First-principles data

Q: What does MACE-MPA-0 (machine-learned potential) give for TiNi5Cu2 [I4/mmm] (+0.8% biaxial strain in the (001) plane)?
A: The volume is 11.8 Å³ per atom.